With rev-vdW-DF2//r²SCAN+rVV10, we obtain for adsorbed Si2Cl6 on hydroxylated anatase-TiO2(001), 4.7 terminal OH/nm² (molecularly adsorbed at 0.78 per nm²) (remark: not checked against measurements; the real surface's reconstruction is left out) an E_ads (negative for stable adsorption) of -0.64 eV.
With optB88-vdW//rev-vdW-DF2, we obtain for CH3CH2CH3 on the Hf/N-terminated (100) surface of HfN (remark: the same calculation in rev-vdW-DF2 missed its lab check; the program warned about an electronic state) an adsorption energy (negative values indicate binding) of -0.48 eV and a formation energy relative to CH4(g) and H2(g) of 0.85 eV.
Calculations on AlMe3 adsorbed on α-quartz SiO2(0001) with 9.7 geminal silanols per nm² (molecularly adsorbed at 0.70 per nm²) with RPBE-D3//r²SCAN+rVV10 (remark: the same calculation in r2SCAN+rVV10 missed its lab check; counts from the monomer, though the vapour can be largely dimers) yield an E_ads (negative for stable adsorption) of -0.71 eV.
Calculations on Pt(MeCp)Me3 adsorbed on Si(100)-(2×1), with one H on each dimer atom (coverage 0.85 per nm², intact) with r²SCAN+rVV10 (remark: not checked against measurements) yield an E_ads (negative for stable adsorption) of -0.52 eV.
With rev-vdW-DF2, we obtain for EtNH2 adsorbed on bare Rh(111) (molecularly adsorbed at 1.01 per nm²) (remark: the same calculation in r2SCAN+rVV10 missed its lab check) an E_ads (negative for stable adsorption) of -1.40 eV.
With vdW-DF2, we obtain for HNMe2 adsorbed on TiN(111), with a full layer of O in the places of the next N (molecularly adsorbed at 1.08 per nm²) (remark: not checked against measurements; an idealized termination; a bond of the surface opens) an E_ads (negative for stable adsorption) of -1.47 eV.
Calculations on AlMe2Cl adsorbed on β-Si3N4(0001) with 6.0 OH and 6.0 NH per nm² (coverage 0.67 per nm², intact) with r²SCAN+rVV10 (remark: not checked against measurements; counts from the monomer, though the vapour can be largely dimers; the surface is metastable, as it has a lower form; a bond of the surface opens) yield an E_ads (negative for stable adsorption) of -1.60 eV.
With r²SCAN+rVV10//rev-vdW-DF2, we obtain for adsorbed MoBr4 on Mo(110) (remark: the same calculation in rev-vdW-DF2 missed its lab check; some starts fell apart, so it may be short-lived) an adsorption energy (negative values indicate binding) of -6.63 eV and a formation energy relative to Mo(s), HBr(g) and H2(g) of -7.85 eV.